Simulation summary

With r²SCAN, we obtain for the calcium molybdenum oxide Ca3Mo2O7 in Cmc2_1, no. 36 an enthalpy of formation of -2.70 eV/atom.
Calculations on Tc3Co in P63/mmc with PBEsol yield an enthalpy of formation of -0.08 eV/atom.
With PBEsol, we obtain for Ti4Ni4Ge7 in I4/mmm an enthalpy of formation of -0.60 eV/atom.
With r²SCAN, we obtain for SrNiN in Pnma an enthalpy of formation of -0.65 eV/atom.
Calculations on BaLaF5 in P21/m with r2SCAN+rVV10 yield an enthalpy of formation of -4.39 eV/atom.
With r²SCAN, we obtain for the sodium manganese vanadium oxide NaMn3V4O12 in Im-3, no. 204 an enthalpy of formation of -2.44 eV/atom.
With r²SCAN, we obtain for the Hf-Ga compound HfGa3 in I4/mmm, no. 139 an enthalpy of formation of -0.41 eV/atom.
Calculations on the magnesium mercury cadmium sulfide MgHgCd2S4 in I-42m, no. 121 with r²SCAN yield an enthalpy of formation of -0.87 eV/atom.
With r2SCANh, we obtain for wolframite-type ScTaO4 in P2/c, no. 13 an enthalpy of formation of -3.51 eV/atom.
With PBEsol, we obtain for the iron cobalt silicide FeCoSi in Pnma, no. 62 an enthalpy of formation of -0.45 eV/atom.
With HSE06, we obtain for GaPSe2S2 in P21/c an enthalpy of formation of -0.44 eV/atom.
Calculations on the strontium cerium nitride SrCeN2 in R-3m, no. 166 with r²SCAN yield an enthalpy of formation of -1.40 eV/atom.
Calculations on the indium telluride InTe5 in Cm, no. 8 with r2SCAN+rVV10 yield an enthalpy of formation of -0.08 eV/atom.
Calculations on the hafnium tungsten oxide HfWO4 in P-1, no. 2 with r²SCAN yield an enthalpy of formation of -2.86 eV/atom.
With r²SCAN, we obtain for the Hf-Co-Sn compound Hf5CoSn3 in P6_3/mcm, no. 193 an enthalpy of formation of -0.41 eV/atom.
With r²SCAN, we obtain for the iridium platinum silicide Ir2Pt4Si5 in P2_1/m, no. 11 an enthalpy of formation of -0.69 eV/atom.
Calculations on the Mn-Fe compound Mn6Fe7 in I4/mmm, no. 139 with r²SCAN yield an enthalpy of formation of 0.03 eV/atom.
Calculations on the Re-Co-Al compound Re2Co3Al in Cmmm, no. 65 (without spin polarization) with r²SCAN yield an enthalpy of formation of 0.01 eV/atom.
Calculations on Zr2BS MAX phase with r²SCAN yield an enthalpy of formation of -1.39 eV/atom.
With r²SCAN, we obtain for the lithium silver iodide LiAgI2 in P3m1, no. 156 an enthalpy of formation of -0.85 eV/atom.
With r²SCAN, we obtain for the strontium zirconium oxide Sr3Zr2O7 in Ccce, no. 68 an enthalpy of formation of -3.47 eV/atom.
With r²SCAN, we obtain for Ca2Mg(CO3)3 in P31c, no. 159 an enthalpy of formation of -2.35 eV/atom.
Calculations on Cu2ZnSiS4 in Pc with HSE06 yield an enthalpy of formation of -0.70 eV/atom.
With r²SCAN, we obtain for TiGeO4 in Cmmm an enthalpy of formation of -2.52 eV/atom.